## Mn6Fe7 (R3m, rhombohedral), spin-unpolarized
r2SCAN meta-GGA results
density ρ: 8.85 g/cm³
atomisation energy per atom: 3.30 eV/atom
density of states at the Fermi level: 1.608 per eV per atom

## Hg8Te7Se (F-43m, cubic)
r2SCAN+rVV10 results
density ρ: 7.86 g/cm³
ΔE vs. competing phases: 9 meV/atom
atomisation energy per atom: 1.80 eV/atom
density of states at the Fermi level: 0.01 per eV per atom